## Bi(OtBu)3 adsorbed on hydroxylated α-Al2O3(0001), with 15.3 bridging OH per nm², coverage 0.73 per nm², intact
ωB97M-V//r2SCAN+rVV10 results
remark: not checked against measurements
adsorption energy, negative when adsorption is favourable: -1.81 eV

## Mo adatom at a close-packed step on Mo(110) with Ge at alternate step-edge sites
transition-state theory on RPBE with r2SCAN+rVV10's prefactor results
remark: the same calculation in r2SCAN+rVV10 missed its lab check on barriers; the adatom is metastable, as it's lower once it enters or rearranges the surface; the added element's arrangement is assumed; the prefactor is assumed, and may be tenfold off
push-out rate per path for descending the step at 25 °C: 180000 s⁻¹
push-out rate per path for descending the step at 100 °C: 4.8e+06 s⁻¹
push-out rate per path for descending the step at 250 °C: 2e+08 s⁻¹
push-out rate per path for descending the step at 400 °C: 1.6e+09 s⁻¹

## monoclinic (P21/c) Hf0.5Zr0.5O2 with Gd on 6.25% of the cation sites and compensating vacancies on 1.56% of the O sites, clamped to the polar phase's (001) plane at -1% biaxial strain, in its own lowest orientation, one quasi-random Hf15Zr15Gd2O63 cell
r2SCAN+rVV10 results
volume per cation site: 34.55 Å^3
mean in-plane stress (tensile positive): -5.5 GPa

## non-crystalline InGaZnO₄, In atom (bonded to 5 O; 2.48 Å from the defect) at interstitial H (charge +1; as a hydroxyl; nearest metals In at 2.5 Å, In at 2.7 Å, In at 2.7 Å, Ga at 2.7 Å and Ga at 2.8 Å)
r2SCAN results
remark: not checked against measurements; a learned potential made the glass; without the cell's charged background, about 0.2 eV higher per unit of positive charge; with the core hole its sign may differ
initial-state chemical shift of the In 1s binding energy from its mean in the defect-free film: 0.10 eV
initial-state In 1s core-level binding energy shift relative to the same atom in the defect-free structure: 0.38 eV

## initially clean Si(100)-p(2×2) with buckled dimers after adsorption of 10.2 H atoms per nm², 1.18 nm² cell
r2SCAN+rVV10 results
remark: a rebuilt layer, which a real surface needn't reach; this method missed its lab check on level shifts
energy of the slab's highest occupied electronic state, with the vacuum level at zero: -5.25 eV
absolute conduction band edge energy of the slab (vacuum scale): -3.74 eV

## an isolated pair of neutral In and Ta atoms, lowest electronic state found
scalar-relativistic r2SCAN results
HOMO level at 1.5 Å separation: -4.14 eV
HOMO level at 1.6 Å separation: -4.08 eV
HOMO level at 1.8 Å separation: -4.27 eV
HOMO level at 2 Å separation: -3.75 eV
HOMO level at 2.2 Å separation: -3.55 eV
HOMO level at 2.4 Å separation: -3.46 eV

## Si–O bond-breaking reaction of the SiO₂ model cluster Si(OSiH₃)₃-OH with HF and HCl in water, 3 further explicit waters, etchant at 1 mol/L, its parts already together, associative path
ωB97M-V/SMD//B3LYP-D4 results
remark: this method missed its lab check
ΔG‡ at 25 °C (maximum rise in G from the reactants or any prior minimum): 63.4 kJ/mol
log10 of the per-bond transition state theory rate in s⁻¹ at 25 °C with 1 M preformed etchant complex: 1.7

## cubic indium monophosphide in F-43m, diffusion of interstitial Na, path: the lowest for long-range travel, charge +1
PBEsol results
migration barrier Em: 0.84 eV

## BaF₂(111) surface, reaction Ba* + F* + CH4(g) → Ba(CH3)* + HF(g) at a top Ba atom (originally bonded to 7 F), 1.48 nm² cell
r2SCAN+rVV10 results
remark: not checked against measurements
reaction energy ΔE for taking up the ligand: 3.18 eV

## NiAl in Pm-3m, Ar on Al's site
RPBE + defect scattering theory results
remark: not checked against measurements
residual resistivity per atomic percent in the dilute limit: 11.5 μΩ cm per at.%

## Zn at the coincidence interface of Ru(0001) with β-Si₃N₄(0001), one solute atom per 1.58 nm², matched at 25:3 surface cells, rotated by 30°, Si3N4 strained by 2.6% and 2.6%
RPBE results
remark: the same calculation in r2SCAN missed its lab check; an idealized interface, with no sites tried inside the Si3N4
Rice-Wang change in work of separation per solute atom, solute on the Ru fracture surface (negative if embrittling): -0.30 eV

## clean C54-TiSi₂(001), MoO2Cl2 adsorbed on a full inhibitor layer of butanethiol (bound by BuSH → C4H9S* + H*; 5.1 per nm²), 1.57 nm² cell
transition-state theory on optB88-vdW//r2SCAN+rVV10 results
remark: not checked against measurements; the slab has a lower form; with estimated vibrations
activation energy of non-dissociative desorption at 400 °C (Arrhenius): 0.62 eV
decadic logarithm of the molecular desorption rate constant in s⁻¹ at 250 °C: 10.4
decadic logarithm of the molecular desorption rate constant in s⁻¹ at 400 °C: 11.8
decadic logarithm of the molecular desorption rate constant in s⁻¹ at 550 °C: 12.6